First-principles data

When PaCoSi(100) [Pnma] (NSP calculation) is calculated with r2SCAN, the surface energy γ is 2.0 J/m^2. When CsW3Te3(12-30) [P63/m] is calculated with r2SCAN+rVV10, the surface energy γ is 0.3 J/m^2. When Ca4SiTe2(100) [I-42d] is calculated with r2SCAN, the surface energy γ is 0.6 J/m^2. When KPt4Ge12(100) [Im-3] is calculated with r2SCAN, the surface energy γ is 0.8 J/m^2.